Simulation summary

* NbPS(001) (#71), 17.9-Å-thick slab: PBEsol density of states within about 0.2 eV of the Fermi energy 0.429 states/eV per atom
* Hf2Ta3C5(010) (#71), 4.5-Å-thick slab: PBE (remark: doubtful) density of states within about 0.2 eV of the Fermi energy 0.237 states/eV per atom
* rock-salt TiN(001), 10.5-Å-thick slab: LDA density of states within about 0.2 eV of the Fermi energy 0.406 states/eV per atom
* TiNbGeSi3(100) (#5), 8.4-Å-thick slab: r2SCAN density of states within about 0.2 eV of the Fermi energy 0.522 states/eV per atom
* LiFeAs (#129): r2SCAN density of states within about 0.2 eV of the Fermi energy 0.491 states/eV per atom, spin polarization near EF 6.52 %, largest local magnetic moment (spin contribution) 2.274 μ_B
* WMo2 (Fmmm), (001) surface, 13.3 Å film: PBEsol density of states within about 0.2 eV of the Fermi energy 0.765 states/eV per atom
* TiTaAl4(010) (#38), 7.9-Å-thick slab: optB88-vdW density of states within about 0.2 eV of the Fermi energy 0.523 states/eV per atom
* PdNiAu2(110) (#123), 4.1-Å-thick slab: PBE density of states within about 0.2 eV of the Fermi energy 1.308 states/eV per atom, spin polarization near EF -69.29 %, largest local magnetic moment (spin contribution) 0.756 μ_B
* HfWC(11-20) (#156), 6.2-Å-thick slab: PBEsol density of states within about 0.2 eV of the Fermi energy 0.640 states/eV per atom
* BaZn2Sn2 (P4/nmm), (100) surface, 7.1 Å film: PBEsol density of states within about 0.2 eV of the Fermi energy 0.417 states/eV per atom
* TiNbRu4Al2 (#166): PBEsol density of states within about 0.2 eV of the Fermi energy 0.546 states/eV per atom, Hill-averaged shear modulus GH 109.8 GPa, VRH-averaged elastic modulus E 285.6 GPa, C11 384.3 GPa, C12 165.4 GPa, C13 164.2 GPa
* Ag2CuSn (#11): LDA density of states within about 0.2 eV of the Fermi energy 0.254 states/eV per atom
* Fe2P-type Pt2Ge(10-10), 5.9-Å-thick slab: r2SCAN density of states within about 0.2 eV of the Fermi energy 0.452 states/eV per atom
* Ir2AlSi2 (#164): PBEsol density of states within about 0.2 eV of the Fermi energy 0.211 states/eV per atom
* alpha-ThSi2-type SrSi2(110), 4.7-Å-thick slab: r²SCAN+D4 density of states within about 0.2 eV of the Fermi energy 0.360 states/eV per atom
* TaWMo, thin (010)-oriented layer, thickness ≈ 14 Å, indices referred to the ordered cell, Re substituted for the outermost Mo: PBEsol density of states within about 0.2 eV of the Fermi energy 0.587 states/eV per atom
* Au3In2Bi (#12): PBE density of states within about 0.2 eV of the Fermi energy 0.407 states/eV per atom
* Nb2W3Mo2(100) (#12), 9.9-Å-thick slab: PBEsol density of states within about 0.2 eV of the Fermi energy 0.750 states/eV per atom
* NbCo2Al(110) (#123), 7.8-Å-thick slab: r2SCAN density of states within about 0.2 eV of the Fermi energy 1.046 states/eV per atom
* PdNiGeSi(100) (#31), 3.5-Å-thick slab: r2SCAN density of states within about 0.2 eV of the Fermi energy 0.475 states/eV per atom
* Hf4AuZn (#12): PBEsol density of states within about 0.2 eV of the Fermi energy 0.557 states/eV per atom
* NaY2ScS4(010) (#12), 3.9-Å-thick slab: vdW-DF-cx density of states within about 0.2 eV of the Fermi energy 0.591 states/eV per atom
* CoNiGeSi (#11): r2SCAN density of states within about 0.2 eV of the Fermi energy 0.351 states/eV per atom
* TiReSi(10-10) (#189), 13.8-Å-thick slab: r2SCAN density of states within about 0.2 eV of the Fermi energy 0.542 states/eV per atom
* Pt3Zn, thin (111)-oriented layer, ~9 Å thick, outermost Zn replaced by Ga: revPBE density of states within about 0.2 eV of the Fermi energy 0.842 states/eV per atom
* ordered In0.5Ga0.5P (#166): LDA density of states within about 0.2 eV of the Fermi energy 0.557 states/eV per atom, average electron speed at the Fermi level 7.049 10⁵ m/s
* Hf2CN(110) (#123), 9.2-Å-thick slab: r2SCAN density of states within about 0.2 eV of the Fermi energy 0.174 states/eV per atom
* ordered Hf0.5Zr0.5SeTe (#6), two-dimensional crystal, 2-layer-thick film: rev-vdW-DF2 (remark: doubtful: differences from other cells or methods may come from unequal k-meshes, smearings or other settings) density of states within about 0.2 eV of the Fermi energy 0.202 states/eV per atom
* TaCu (#166): PBEsol density of states within about 0.2 eV of the Fermi energy 0.757 states/eV per atom, average electron speed at the Fermi level 5.410 10⁵ m/s
* In3GaTe4 (P-1), (010) surface, 13.9 Å film: rev-vdW-DF2 density of states within about 0.2 eV of the Fermi energy 0.258 states/eV per atom
* Al, (110) film, about 7 Å thick: PW91 density of states within about 0.2 eV of the Fermi energy 0.392 states/eV per atom
* LiAl3, thin (111)-oriented layer, ~12 Å thick, outermost Al replaced by In: r²SCAN+D4 density of states within about 0.2 eV of the Fermi energy 0.380 states/eV per atom